Simulation summary

compound, theory, remark, result
the reaction CH3NC(CH3)NCH2* → CH3NC(CH3)NCH* + H* on Ru(0001), RPBE//rev-vdW-DF2, -, activation energy from the adsorbed reactant 0.51 eV; saddle-point energy with respect to the gaseous reactant -1.23 eV
CHCHCHCCCHO(ads) → CCHCHCCCHO(ads) + H(ads) on the Rh(211) surface, RPBE//rev-vdW-DF2, -, activation energy from the adsorbed reactant 0.49 eV
C₆H₆* → cyclo[CCHCHCHCHCH]* + H* on the Mo(110) surface, optB88-vdW//rev-vdW-DF2, the same calculation in rev-vdW-DF2 missed its lab check, activation energy from the adsorbed reactant 0.89 eV; saddle-point energy with respect to the gaseous reactant -1.44 eV
the reaction CCHCH(C)O* → CCHO* + CHC* on Ir(211), rev-vdW-DF2, this method missed its lab check, activation energy from the adsorbed reactant 0.63 eV
"dissociation step *cyclo[C(CH₂CH₃)(SiCl₃)CHCHCHCH] → *C5H4Et + *SiCl₃ on RuSi(110) (CsCl prototype, Ru/Si-terminated)", RPBE//rev-vdW-DF2, "a much lower path may exist; the reactant is unbound in this method, so this means little", activation energy from the adsorbed reactant 1.54 eV
CCHCHCHCC(ads) → CCCHCHCC(ads) + H(ads) on NiAl(110) with mixed Al/Ni termination, r2SCAN+rVV10//rev-vdW-DF2, the same calculation in rev-vdW-DF2 missed its lab check, activation energy from the adsorbed reactant 0.96 eV
breakup of surface-bound Ti(NH) into an adsorbed TiN fragment and one hydrogen adatom on the nitrogen/titanium-terminated (100) face of TiN, r2SCAN+rVV10//rev-vdW-DF2, "the same calculation in rev-vdW-DF2 missed its lab check; the barrier may be too low, as DFT didn't follow the whole path", activation energy from the adsorbed reactant 0.75 eV
reaction Mo(C6H6)2* → Mo(cyclo[CCHCHCHCHCH])(C6H6)* + H* on Si-terminated hexagonal MoSi2(10-11), r2SCAN+rVV10//rev-vdW-DF2, the same calculation in rev-vdW-DF2 missed its lab check, activation energy from the adsorbed reactant 1.23 eV; saddle-point energy with respect to the gaseous reactant -0.17 eV
"loss of hydrogen to the surface, cyclo[CCHCHCHCHCH]* → cyclo[CCCHCHCHCH]* + H*, on Si-terminated C54-TiSi₂(111)", rev-vdW-DF2, this method missed its lab check, activation energy from the adsorbed reactant 1.25 eV